We ran r2SCAN meta-GGA on HILi₂O in Pnma and found that its nearest neighbours (O–H) is 0.97 Å, its nearest neighbours (Li–O) is 1.93 Å and its nearest neighbours (H–I) is 2.75 Å. When PtPu in Cmcm is calculated with r2SCAN meta-GGA, the nearest neighbours (Pt–Pt) is 2.94 Å and the nearest neighbours (Pu–Pt) is 2.96 Å. We ran r2SCAN+U on CaO₄V₂ in C222₁ and found that its nearest neighbours (V–O) is 1.93 Å and its nearest neighbours (Ca–O) is 2.31 Å. When Yb3Pt3TlPb2 in Amm2 is calculated with r2SCAN meta-GGA, the nearest neighbours (Pt–Pb) is 2.83 Å, the nearest neighbours (Pt–Tl) is 2.86 Å and the nearest neighbours (Yb–Pt) is 3.06 Å. When FeLiO₆Si₂ in C2/c is calculated with r2SCAN+U, the nearest neighbours (Si–O) is 1.60 Å, the nearest neighbours (Fe–O) is 1.92 Å and the nearest neighbours (Li–O) is 2.02 Å. When AsO₄Rh in I4₁md is calculated with r2SCAN meta-GGA, the nearest neighbours (As–O) is 1.80 Å and the nearest neighbours (Rh–O) is 1.96 Å. When HfMoO₄ in I4₁/amd is calculated with r2SCAN+U, the nearest neighbours (Mo–O) is 2.15 Å and the nearest neighbours (Hf–O) is 2.18 Å. We ran r2SCAN+rVV10 on Ag₂GeHgTe₄ in I4̄ and found that its nearest neighbours (Ge–Te) is 2.62 Å, its nearest neighbours (Ag–Te) is 2.75 Å and its nearest neighbours (Hg–Te) is 2.82 Å. We ran r2SCAN+U+rVV10 on FeSb2F8 in P-1 and found that its nearest neighbours (Sb–F) is 1.98 Å and its nearest neighbours (Fe–F) is 2.00 Å. We ran r2SCAN+rVV10 on AsPS3 in Ima2 and found that its nearest neighbours (P–S) is 1.94 Å and its nearest neighbours (As–S) is 2.27 Å. When PrRhC2 in Amm2 is calculated with r2SCAN meta-GGA, the nearest neighbours (C–C) is 1.34 Å, the nearest neighbours (Rh–C) is 2.10 Å and the nearest neighbours (Pr–C) is 2.81 Å. When MoO₄Ta in I4₁md is calculated with r2SCAN+U, the nearest neighbours (Mo–O) is 1.96 Å and the nearest neighbours (Ta–O) is 1.97 Å. We ran r2SCAN meta-GGA on BaLa2Sc2O7 in P42/mnm and found that its nearest neighbours (Sc–O) is 2.06 Å, its nearest neighbours (La–O) is 2.33 Å and its nearest neighbours (Ba–O) is 2.78 Å. When HgGa4P4Se in R3m is calculated with r2SCAN meta-GGA, the nearest neighbours (Ga–P) is 2.36 Å, the nearest neighbours (Ga–Se) is 2.41 Å and the nearest neighbours (Hg–P) is 2.43 Å. We ran r2SCAN meta-GGA on Na6CdCl8 in Fm-3m and found that its nearest neighbours (Cd–Cl) is 2.65 Å and its nearest neighbours (Na–Cl) is 2.80 Å. When O₂Zr₃ in R3̄c is calculated with r2SCAN meta-GGA, the nearest neighbours (Zr–O) is 2.26 Å.